First-principles data

## Al2LaMg2Mn4Sc (space group #21)
PET-OMat-S (machine-learned potential) results
enthalpy of formation: 0.14 eV/atom

## CuPdRb$_2$F$_6$ (space group #225)
r2SCAN+rVV10 results
enthalpy of formation: -2.28 eV/atom

## Sn$_3$S$_3$Se$_2$Te (space group #156)
vdW-DF3-opt2 results
enthalpy of formation: -0.36 eV/atom

## AgAs2CuGa4Te4 (space group #21)
rSCAN results
remark: doubtful: it includes the strain energy of another functional's geometry
enthalpy of formation: -0.35 eV/atom

## MgTi$_3$N$_2$ (space group #194)
DFT-r2SCAN results
enthalpy of formation: -1.34 eV/atom

## CsAgTe (space group P63/mmc)
SevenNet-l3i5 (machine-learned potential) results
enthalpy of formation: -0.67 eV/atom

## Al$_3$GaN$_3$P (space group #8)
TM results
enthalpy of formation: -0.76 eV/atom

## Li$_2$NaH$_3$I$_2$ClBr$_3$ (space group #1)
PET-OMat-S+D3(BJ) (machine-learned potential) results
enthalpy of formation: -1.04 eV/atom

## Al$_4$CdP$_4$Te (space group #160)
DFT-PBEsol results
enthalpy of formation: -0.45 eV/atom

## AuTeH (space group #2)
rev-vdW-DF2 results
enthalpy of formation: 0.01 eV/atom

## Ga$_3$PAs$_2$ (space group #186)
DFT-PBEsol results
enthalpy of formation: -0.33 eV/atom

## SnCuNb (space group #194)
DFT-HSE06 results
enthalpy of formation: -0.02 eV/atom

## Li$_6$PO$_5$I (space group #216)
r2SCAN+D4 results
enthalpy of formation: -2.30 eV/atom

## Ga$_5$InB$_2$P$_8$ (space group #160)
r2SCAN+SOC results
enthalpy of formation: -0.27 eV/atom

## Au$_3$Na$_2$KAs$_2$ (space group #166)
DFT-r2SCAN results
enthalpy of formation: -0.52 eV/atom

## Li3VSe2Te2 (space group Cmm2)
DFT-HSE06 results
enthalpy of formation: -0.92 eV/atom